When ZrTa5C5 (space group C2/m, monoclinic) is calculated with r²SCAN, the 450 nm reflectance is 48 %, the 550 nm reflectance is 50 %, the 633 nm reflectance is 49 % and the 650 nm reflectance is 49 %.

We ran r²SCAN on Pd7Bi (space group Fm-3m, cubic) and found that its 450 nm reflectance is 59 %, its 550 nm reflectance is 61 %, its 633 nm reflectance is 67 % and its 650 nm reflectance is 67 %.

When Sr4Ta3O10 (space group I4/mmm, tetragonal) is calculated with r²SCAN, the 450 nm reflectance is 1 %, the 550 nm reflectance is 15 %, the 633 nm reflectance is 60 % and the 650 nm reflectance is 61 %.

When NbPt3Al2 (space group P4/mmm, tetragonal) is calculated with r²SCAN, the 450 nm reflectance is 48 %, the 550 nm reflectance is 51 %, the 633 nm reflectance is 52 % and the 650 nm reflectance is 53 %.

When Cu2HgGeTeSe3 (space group Cm, monoclinic) is calculated with r2SCAN+rVV10, the 450 nm reflectance is 30 %, the 550 nm reflectance is 31 %, the 633 nm reflectance is 32 % and the 650 nm reflectance is 33 %.

We ran r²SCAN on Zr2P (space group Pnma, orthorhombic) and found that its 450 nm reflectance is 46 %, its 550 nm reflectance is 49 %, its 633 nm reflectance is 53 % and its 650 nm reflectance is 54 %.

We ran r²SCAN on YZr2Sn (space group Cmcm) and found that its 450 nm reflectance is 47 %, its 550 nm reflectance is 53 %, its 633 nm reflectance is 50 % and its 650 nm reflectance is 50 %.

When Y3Al (space group Pm-3m, cubic) is calculated with r²SCAN, the 450 nm reflectance is 45 %, the 550 nm reflectance is 55 %, the 633 nm reflectance is 65 % and the 650 nm reflectance is 67 %.

When cerium monoxide (CeO) (space group Fm-3m, cubic) is calculated with r2SCAN+U, the 450 nm reflectance is 55 %, the 550 nm reflectance is 45 %, the 633 nm reflectance is 58 % and the 650 nm reflectance is 61 %.

We ran r2SCAN+rVV10 on In3SnSe4 (space group I4/mmm, tetragonal) and found that its 450 nm reflectance is 45 %, its 550 nm reflectance is 33 %, its 633 nm reflectance is 32 % and its 650 nm reflectance is 34 %.

When Ti4Nb4Zn (space group I4/mmm, tetragonal) is calculated with r²SCAN, the 450 nm reflectance is 53 %, the 550 nm reflectance is 62 %, the 633 nm reflectance is 63 % and the 650 nm reflectance is 63 %.

We ran r²SCAN on NiAs-type FeN (space group P63/mmc) and found that its 450 nm reflectance is 51 %, its 550 nm reflectance is 55 %, its 633 nm reflectance is 60 % and its 650 nm reflectance is 61 %.

We ran r²SCAN on ZrTaAlC (space group P-6m2, hexagonal) and found that its 450 nm reflectance is 46 %, its 550 nm reflectance is 46 %, its 633 nm reflectance is 45 % and its 650 nm reflectance is 46 %.

We ran r²SCAN on VW4Cr5 (space group P4/mmm, tetragonal) and found that its 450 nm reflectance is 57 %, its 550 nm reflectance is 59 %, its 633 nm reflectance is 60 % and its 650 nm reflectance is 61 %.

We ran r²SCAN on TbNiB4 (space group I4/mmm) and found that its 450 nm reflectance is 42 %, its 550 nm reflectance is 48 %, its 633 nm reflectance is 49 % and its 650 nm reflectance is 50 %.

When NiAl2Si (space group P-3m1, trigonal) is calculated with r²SCAN, the 450 nm reflectance is 51 %, the 550 nm reflectance is 52 %, the 633 nm reflectance is 56 % and the 650 nm reflectance is 58 %.

We ran r²SCAN on indium metal (In) (space group I4_1/acd, tetragonal) and found that its 450 nm reflectance is 87 %, its 550 nm reflectance is 89 %, its 633 nm reflectance is 88 % and its 650 nm reflectance is 88 %.

We ran r²SCAN on Sc2Ir3Zn (space group P-3m1, trigonal) and found that its 450 nm reflectance is 43 %, its 550 nm reflectance is 52 %, its 633 nm reflectance is 57 % and its 650 nm reflectance is 59 %.

We ran r²SCAN on TaW3B4 (space group Pmm2, orthorhombic) and found that its 450 nm reflectance is 52 %, its 550 nm reflectance is 53 %, its 633 nm reflectance is 59 % and its 650 nm reflectance is 62 %.

When Sr2Ag3AuSn4 (space group P-4m2, tetragonal) is calculated with r²SCAN, the 450 nm reflectance is 47 %, the 550 nm reflectance is 37 %, the 633 nm reflectance is 54 % and the 650 nm reflectance is 56 %.

We ran r²SCAN on La4Zn3Sn (space group R-3m) and found that its 450 nm reflectance is 57 %, its 550 nm reflectance is 57 %, its 633 nm reflectance is 57 % and its 650 nm reflectance is 57 %.

We ran r²SCAN on CaRhSi2 (space group Pnma) and found that its 450 nm reflectance is 41 %, its 550 nm reflectance is 55 %, its 633 nm reflectance is 58 % and its 650 nm reflectance is 58 %.

We ran r²SCAN on Zr4AsN3 (space group P6_3/mmc, hexagonal) and found that its 450 nm reflectance is 59 %, its 550 nm reflectance is 69 %, its 633 nm reflectance is 73 % and its 650 nm reflectance is 74 %.

We ran r²SCAN on MgCu7 (space group Fm-3m, cubic) and found that its 450 nm reflectance is 51 %, its 550 nm reflectance is 71 %, its 633 nm reflectance is 79 % and its 650 nm reflectance is 82 %.

When TaPdCu (space group P-6m2, hexagonal) is calculated with r²SCAN, the 450 nm reflectance is 57 %, the 550 nm reflectance is 59 %, the 633 nm reflectance is 53 % and the 650 nm reflectance is 53 %.

When Mg3Rh4Zn (space group R-3m, rhombohedral) is calculated with r²SCAN, the 450 nm reflectance is 50 %, the 550 nm reflectance is 49 %, the 633 nm reflectance is 53 % and the 650 nm reflectance is 55 %.

When BaAu2Zn5 (space group Immm) is calculated with r²SCAN, the 450 nm reflectance is 71 %, the 550 nm reflectance is 74 %, the 633 nm reflectance is 72 % and the 650 nm reflectance is 72 %.

When TiZn (space group P4/mmm, tetragonal) is calculated with r²SCAN, the 450 nm reflectance is 51 %, the 550 nm reflectance is 50 %, the 633 nm reflectance is 52 % and the 650 nm reflectance is 52 %.

We ran r²SCAN on Y8Ge3SeS4 (space group R-3m) and found that its 450 nm reflectance is 31 %, its 550 nm reflectance is 32 %, its 633 nm reflectance is 34 % and its 650 nm reflectance is 34 %.

When BaZr2S4 (space group Cmcm, orthorhombic) is calculated with r²SCAN, the 450 nm reflectance is 21 %, the 550 nm reflectance is 24 %, the 633 nm reflectance is 30 % and the 650 nm reflectance is 28 %.

We ran r²SCAN on B6C (space group R-3m, rhombohedral) and found that its 450 nm reflectance is 36 %, its 550 nm reflectance is 38 %, its 633 nm reflectance is 30 % and its 650 nm reflectance is 30 %.

When ErNiGe2 (space group Immm, orthorhombic) is calculated with r²SCAN, the 450 nm reflectance is 46 %, the 550 nm reflectance is 51 %, the 633 nm reflectance is 50 % and the 650 nm reflectance is 50 %.